Calculated properties

Formula & Space group & Case & Theory & Remark & Result & expt. \\
\hline
CdAl4SbAs3Se & Pm & - & HSE & - & effective mass of electrons 0.14 m0 & - \\
K2PdMg2Cl8 & C2/m & - & r²SCAN & doubtful & hole conductivity effective mass (directional harmonic mean) 4.162 m0 & - \\
mercury sulfide & P3m1 & - & r²SCAN & - & ρ_calc 7.414 g/cm3; avg. NN distance rNN 2.567 Å; a-axis lattice constant 4.193 Å; lattice parameter c 47.92 Å; average distance from the Hg site to its 4 nearest neighbors 2.567 Å & HgS (phase not stated): density = 7.73 g/cm³ \\
alpha-cristobalite silica & - & +4.5% shear strain between [001] and [100] & r²SCAN & - & effective mass of electrons 0.53 m0 & SiO2 (amorphous): electron mass = 0.5 m_e (film, tunnelling effective mass, thermally grown thin oxide, Fowler-Nordheim tunnelling) \\
NbW3Se6Te2 & P3m1 & - & rev-vdW-DF2 & - & E_f -0.49 eV per atom & - \\
Ni2S & Cmcm & - & r2SCAN+rVV10 & - & ρ_calc 5.890 g/cm3; avg. NN distance rNN 2.152 Å; a-axis lattice constant 3.492 Å; unit cell dimension b 13.55 Å; lattice parameter c 3.561 Å; average distance from the S site to its 4 nearest neighbors 2.156 Å & - \\
CsTlCu2F4 & I222 & - & GGA-PBEsol & - & effective mass of electrons 1.29 m0 & - \\
CoCu3Al6 & P3m1 & - & r²SCAN & - & a-axis lattice constant 4.079 Å; lattice parameter c 9.825 Å; ρ_calc 4.825 g/cm3; avg. NN distance rNN 2.419 Å & - \\
MoCr3Al2C2 & P3m1 & -0.5% biaxial strain in the (10-10) plane & GGA-PBEsol & - & average volume per atom 11.3 Å3/atom & - \\
LuCuO2 & P63/mmc & - & MACE-MPA-0 (machine-learned potential) & - & c44 19.47 GPa; Poisson's ratio νH in the Hill approximation 0.351 & - \\
Sn4CdTe5 & P-6m2 & - & GGA-PBEsol & - & calculated Eg 0.00 eV & - \\
CrCo2Zn3 & Cmmm & - & GGA-PBEsol & - & ρ_calc 8.382 g/cm3; avg. NN distance rNN 2.543 Å; a-axis lattice constant 3.659 Å; unit cell dimension b 10.74 Å; lattice parameter c 3.690 Å; average distance from the Cr site to its 12 nearest neighbors 2.586 Å & - \\
C4F4S3 & P-1 & - & rVV10 & - & average volume per atom 15.6 Å3/atom & - \\
Zn3Hg2S4Se & I-4m2 & - & SevenNet-l3i5+D3(BJ) (machine-learned potential) & - & average volume per atom 22.5 Å3/atom & - \\
C6H2Br2N2O & P212121 & - & OFR2 & doubtful & hole conductivity effective mass (directional harmonic mean) 6.115 m0 & - \\
HfTi3C2N2 & Pmmm & +1% biaxial strain in the (001) plane & r²SCAN & - & density of states N(E) averaged over approximately EF ± 0.2 eV 0.291 states/eV per atom; strain energy per atom 3.770 meV per atom; avg. in-plane stress (+ = tension) 5.881 GPa & - \\